Computed values

We ran r²SCAN on Cu3Ir4Sn2 (space group P-3m1, trigonal) and found that its calculated band gap is 0.00 eV. We ran PET-OMat-S (machine-learned potential) on MgZnS2 (space group I-42d) (+2% uniaxial strain along [110]) and found that its energy relative to the unstrained cell is 1.743 meV/atom and its uniaxial stress, positive in tension is 1.291 GPa. We ran CHGNet 0.3.0 (machine-learned potential) on Ga4PSb3 (space group Cm, monoclinic) (-0.8% biaxial strain in the (001) plane) and found that its energy relative to the unstrained cell is 0.417 meV/atom and its mean in-plane stress, positive in tension is -0.314 GPa. We ran mBEEF on HfNi2P2 (space group P-3m1, trigonal) and found that its volume is 13.9 Å³/atom. We ran N12 on vacancy-ordered double perovskite cesium hafnium bromide (space group Fm-3m, cubic) (remark: without LO-TO splitting) and found that its highest zone-center phonon frequency is 198 cm-1. When Ru4CoAl5 (space group P4/mmm, tetragonal) is calculated with r2SCAN-L, the formation energy is -0.65 eV/atom. We ran SCAN+rVV10 on Ag2PbSTe2 (space group Cmc21, orthorhombic) (remark: doubtful: it includes the strain energy of another functional's geometry) and found that its formation energy is -0.05 eV/atom. We ran SevenNet-0 (machine-learned potential) on CaAgCl3 (space group P-31m) (remark: doubtful: it relaxed to a cell whose proportions differ from the given one's by over 8%) and found that its formation energy is -1.71 eV/atom.